DFT results

1. Sr2MnCrN4 [Pmmn, orthorhombic]: r2SCAN electron mass (along b) 0.77 m_e, electron mass (along a) 1.6 m_e, electron mass (along c) 7.0 m_e
2. ErScO2Se [P21/m, monoclinic]: r2SCAN electron mass (at 9° from c) 0.60 m_e, electron mass (at 9° from the normal to the bc plane) 0.98 m_e, electron mass (along b) 1.1 m_e
3. YbPuO4 [R-3m, rhombohedral]: r2SCAN electron mass (in the ab plane) 11 m_e
4. Tm4Zr3O12 [P-1, triclinic]: r2SCAN electron mass (at 13° from [011]) 1.3 m_e, electron mass (at 17° from [1−11]) 1.6 m_e, electron mass (at 18° from a) 6.0 m_e
5. Co(ClO4)2 (cobaltous perchlorate) [R-3, rhombohedral]: r2SCAN+rVV10 electron mass (in the ab plane) 25 m_e
6. La3AlSe6 [Cmc21, orthorhombic]: r2SCAN+rVV10 electron mass (along a) 0.44 m_e, electron mass (along b) 1.8 m_e, electron mass (along c) 3.5 m_e
7. CsLuS2 [R-3m]: r2SCAN+rVV10 electron mass (in the ab plane) 0.41 m_e, electron mass (along c) 0.54 m_e
8. C8H16CuIN2 [C2221, orthorhombic]: r2SCAN+rVV10 electron mass (along c) 0.84 m_e, electron mass (along b) 1.4 m_e, electron mass (along a) 3.9 m_e
9. C10H18BaN2O18 [C2/m, monoclinic]: r2SCAN+rVV10 electron mass (at 18° from the normal to the ab plane) 1.8 m_e, electron mass (along b) 6.8 m_e, electron mass (at 18° from a) 10 m_e
10. Eu2TeI2 [P-3m1, trigonal]: r2SCAN+rVV10 electron mass (in the ab plane) 0.35 m_e, electron mass (along c) 0.70 m_e
11. CuSiO3·H2O [R-3, rhombohedral]: r2SCAN electron mass (in the ab plane) 39 m_e, electron mass (along c) 45 m_e
12. K2Hg2TeO6 [C2/m]: r2SCAN electron mass (along b) 0.30 m_e, electron mass (at 5° from a) 0.35 m_e, electron mass (at 5° from the normal to the ab plane) 0.69 m_e
13. MgMn2Ge4O12 [C2, monoclinic]: r2SCAN+U electron mass (along a) 0.73 m_e, electron mass (along b) 0.93 m_e
14. CsTbTe2 [P63/mmc]: r2SCAN+rVV10 electron mass (in the ab plane) 0.43 m_e, electron mass (along c) 0.58 m_e
15. ordered Cs0.75K0.25Se [Immm, orthorhombic]: r2SCAN+rVV10 electron mass (along b) 0.20 m_e, electron mass (along a) 1.5 m_e
16. K3NaPu2O6 [C2/c, monoclinic]: r2SCAN electron mass (along b) 4.5 m_e, electron mass (along a) 9.2 m_e
17. CdThV2O8 [I-4m2, tetragonal]: r2SCAN electron mass (in the ab plane) 1.6 m_e, electron mass (along c) 1.6 m_e
18. Ag2ScGaS4 [I-4]: r2SCAN electron mass (in the ab plane) 1.5 m_e, electron mass (along c) 0.68 m_e
19. C12H12O7 [P-1]: r2SCAN+rVV10 electron mass (at 5° from the normal to the bc plane) 3.4 m_e, electron mass (at 2° from b) 9.2 m_e
20. Li3Pm3ZrSe8 [R-3m]: r2SCAN+rVV10 electron mass (in the ab plane) 0.44 m_e, electron mass (along c) 1.2 m_e
21. Na2TbPuTe4 [P2/m, monoclinic]: r2SCAN+rVV10 electron mass (along b) 5.2 m_e, electron mass (at 5° from a) 12 m_e, electron mass (at 5° from the normal to the ab plane) 19 m_e
22. NaEuAsS4 [Ama2, orthorhombic]: r2SCAN electron mass (along a) 0.89 m_e, electron mass (along b) 1.4 m_e, electron mass (along c) 1.6 m_e
23. Rb3NpSb3Se8 [R-3m]: r2SCAN+rVV10 electron mass (in the ab plane) 6.0 m_e, electron mass (along c) 18 m_e
24. C14H13BrF4N2O [P-1]: r2SCAN+rVV10 electron mass (at 7° from a) 4.0 m_e, electron mass (at 11° from the normal to the ab plane) 13 m_e, electron mass (at 10° from b) 32 m_e
25. K2BaBiH [P4/mmm, tetragonal]: r2SCAN+rVV10 electron mass (in the ab plane) 0.45 m_e, electron mass (along c) 0.40 m_e
26. LuTeCl [Pmmn]: r2SCAN+rVV10 electron mass (along b) 0.70 m_e, electron mass (along a) 0.89 m_e, electron mass (along c) 1.7 m_e
27. RhSbO4 [P21/c, monoclinic]: r2SCAN electron mass (along b) 0.78 m_e, electron mass (at 3° from [10−1]) 0.87 m_e, electron mass (at 4° from [101]) 1.7 m_e
28. jimboite (manganese orthoborate): r2SCAN+U electron mass (along b) 0.40 m_e, electron mass (along c) 0.53 m_e, electron mass (along a) 0.54 m_e
29. BaSrCoO4 [P21/m, monoclinic]: r2SCAN+U electron mass (at 12° from c) 39 m_e
30. Rb6Si10O23 [Amm2, orthorhombic]: r2SCAN electron mass (along c) 0.47 m_e, electron mass (along b) 0.47 m_e, electron mass (along a) 0.49 m_e
31. Ca3IrO6 [R-3, rhombohedral]: r2SCAN electron mass (in the ab plane) 5.4 m_e, electron mass (along c) 6.9 m_e
32. V2O2F3 [P-1, triclinic]: r2SCAN+U electron mass (at 16° from [1−10]) 1.8 m_e, electron mass (at 25° from [110]) 5.3 m_e, electron mass (at 6° from the normal to the ab plane) 21 m_e